Calculated properties

- GaAlN2 (space group P3m1), -0.5% biaxial strain in the (0001) plane: r2SCAN calculated band-gap energy 3.41 eV
- rutile WO₂ (space group P4₂/mnm, #136): revPBE DOS within ~0.2 eV of E_F 0.314 states/eV per atom